{"compound": "face-centered cubic Co", "measured": "bulk modulus 187 GPa (fcc)", "method": "PBEsol", "bulk modulus K [GPa]": 251}
{"compound": "NaCdO2", "space_group": "P4/mmm, No. 123", "method": "SevenNet-0 (machine-learned potential)", "bulk modulus K [GPa]": 73}
{"compound": "NiRuGe2", "space_group": "P2_1, No. 4", "method": "PET-OMat-S (machine-learned potential)", "bulk modulus K [GPa]": 154}
{"compound": "SnCdAs2", "space_group": "P-4m2, No. 115", "method": "MACE-MPA-0 (machine-learned potential)", "bulk modulus K [GPa]": 46}